Simulation summary

Calculations on Li3MnU3S8 (R-3m) with r2SCAN yield a states at Fermi level with spin-orbit coupling of 0.29 per eV per atom.
With r2SCAN, we obtain for La3RhIn3Pb2 (P-62m, #189) a states at Fermi level with spin-orbit coupling of 0.48 per eV per atom.
Calculations on Hf5ZrC6 (C2/m, #12) with r2SCAN yield a states at Fermi level with spin-orbit coupling of 0.13 per eV per atom and a cohesive energy with spin-orbit coupling of 7.85 eV/atom.
With r2SCAN, we obtain for Mg2RhAu (Fm-3m) a states at Fermi level with spin-orbit coupling of 0.54 per eV per atom.
With r2SCAN+rVV10, we obtain for BaAu2VSe4 (I222, #23) a states at Fermi level with spin-orbit coupling of 0.10 per eV per atom.
Calculations on LiSn2SbTe4 (P2/m, #10) with r2SCAN+rVV10 yield a states at Fermi level with spin-orbit coupling of 0.11 per eV per atom.
Calculations on Cs3KTl2F9 (P-3m1, #164) with r2SCAN yield a states at Fermi level with spin-orbit coupling of 0.12 per eV per atom.
Calculations on Ta6PtIn (Pm-3, #200) with r2SCAN yield a states at Fermi level with spin-orbit coupling of 1.11 per eV per atom.
With r2SCAN, we obtain for RhAu6Zn12 (R-3m, #166) a states at Fermi level with spin-orbit coupling of 0.19 per eV per atom.
Calculations on Hf2Ti3Sb2 (C2/m) with r2SCAN yield a states at Fermi level with spin-orbit coupling of 0.50 per eV per atom.
Calculations on BaGa2Bi2 (I4/mmm) with r2SCAN+rVV10 yield a states at Fermi level with spin-orbit coupling of 0.37 per eV per atom.
Calculations on Ce8TaS17 (C2/m) with r2SCAN yield a states at Fermi level with spin-orbit coupling of 0.96 per eV per atom.